| crystal | space group | system | theory | CO adsorption energy (r2SCAN) [eV] |
|---|---|---|---|---|
| HfZrCS (0001) surface | P-3m1 | slab: large | DFT-r2SCAN | -1.64 |